monoclinic Al4AsSbBi2 (P2/m) / PET-MAD-S 1.6 (machine-learned potential) / modulus of rigidity (Hill average): 28.02 GPa / isotropic Young's modulus in the Voigt–Reuss–Hill (VRH) scheme: 73.04 GPa / isotropic Poisson ratio (VRH): 0.303 / longitudinal sound speed in the polycrystalline material: 3.933 km/s / shear sound speed (polycrystalline): 2.090 km/s / θD^el: 243.2 K
tetragonal HgCu2I4 (P-42m) / PET-OMAD-S (machine-learned potential) / modulus of rigidity (Hill average): 9.20 GPa / isotropic Young's modulus in the Voigt–Reuss–Hill (VRH) scheme: 24.18 GPa / c11: 29.71 GPa / c12: 19.98 GPa / c13: 17.29 GPa / c33: 27.42 GPa
hexagonal Au2Sr2PAs (P-6m2) / PET-OMat-S (machine-learned potential) / modulus of rigidity (Hill average): 32.69 GPa / isotropic Young's modulus in the Voigt–Reuss–Hill (VRH) scheme: 82.85 GPa / c11: 132.2 GPa / c12: 54.77 GPa / c13: 28.82 GPa / c33: 75.27 GPa
tetragonal ZrTiSb (I4mm) / MACE-MPA-0 (machine-learned potential) / modulus of rigidity (Hill average): 63.41 GPa / isotropic Young's modulus in the Voigt–Reuss–Hill (VRH) scheme: 162.1 GPa / c11: 178.6 GPa / c12: 105.2 GPa / c13: 78.61 GPa / c33: 214.4 GPa
orthorhombic In2AlCo6Zr3 (Immm) / PET-OMat-S (machine-learned potential) / modulus of rigidity (Hill average): 76.13 GPa / isotropic Young's modulus in the Voigt–Reuss–Hill (VRH) scheme: 193.9 GPa / maximum phonon frequency at Γ (simulation cell): 293.2 cm⁻¹ / mixing enthalpy with respect to Fm-3m ZrCo2Al and Fm-3m ZrCo2In: 1.472 meV per atom / isotropic Poisson ratio (VRH): 0.274 / longitudinal sound speed in the polycrystalline material: 5.467 km/s
tetragonal AuPtTi (P4/nmm) / MACE-MPA-0 (machine-learned potential) / modulus of rigidity (Hill average): 63.61 GPa / isotropic Young's modulus in the Voigt–Reuss–Hill (VRH) scheme: 170.5 GPa / c11: 225.4 GPa / c12: 181.9 GPa / c13: 124.8 GPa / c33: 284.0 GPa
Hf2PtSSe5 (P3m1) / rVV10 / modulus of rigidity (Hill average): 24.01 GPa / isotropic Young's modulus in the Voigt–Reuss–Hill (VRH) scheme: 59.75 GPa / c11: 123.5 GPa / c12: 30.38 GPa / c13: 15.35 GPa
monoclinic Ga2In2PSb3 (Cm) / GGA-PBEsol / modulus of rigidity (Hill average): 27.68 GPa / isotropic Young's modulus in the Voigt–Reuss–Hill (VRH) scheme: 70.49 GPa / isotropic Poisson ratio (VRH): 0.273 / HV (empirical estimate): 4.180 GPa / longitudinal sound speed in the polycrystalline material: 4.030 km/s / shear sound speed (polycrystalline): 2.251 km/s
Cs2K2ZnSb2 (R-3m) / SevenNet-0 (machine-learned potential) / modulus of rigidity (Hill average): 4.57 GPa / isotropic Young's modulus in the Voigt–Reuss–Hill (VRH) scheme: 11.23 GPa / c11: 12.29 GPa / c12: 4.43 GPa / c13: 3.06 GPa / c33: 16.51 GPa
orthorhombic Ga4S4TeSe (Imm2) / MACE-MPA-0+D3(BJ) (machine-learned potential) / modulus of rigidity (Hill average): 19.05 GPa / isotropic Young's modulus in the Voigt–Reuss–Hill (VRH) scheme: 47.04 GPa / isotropic Poisson ratio (VRH): 0.234 / longitudinal sound speed in the polycrystalline material: 3.667 km/s / shear sound speed (polycrystalline): 2.160 km/s / θD^el: 243.9 K
cubic AgPd6Pt (Fm-3m) / EAM (force field) / modulus of rigidity (Hill average): 51.75 GPa / isotropic Young's modulus in the Voigt–Reuss–Hill (VRH) scheme: 142.0 GPa / c11: 227.0 GPa / c12: 164.8 GPa / c44: 72.81 GPa / isotropic Poisson ratio (VRH): 0.372
Zn2SnSiO6 (R3) / SevenNet-0+D3(BJ) (machine-learned potential) / modulus of rigidity (Hill average): 40.88 GPa / isotropic Young's modulus in the Voigt–Reuss–Hill (VRH) scheme: 113.3 GPa / c11: 318.8 GPa / c12: 162.4 GPa / c13: 89.29 GPa / c33: 221.7 GPa